DFT (r2SCAN) run on KNaPdS2 [Cmc21, #36], (0 1 0) surface plane, 5.5 Å thick film finished: EA = 1.8 eV
r²SCAN+rVV10 run on 2H-MoTe2 [P63/mmc, #194], point defect Ge_Mo, 1 out of 8 finished: a-axis length = 3.616 Å, unit-cell parameter c = 14.01 Å, mean distance between the dopant and its 6 nearest neighbours = 2.821 Å, volumetric strain based on volume per atom = 2.369 %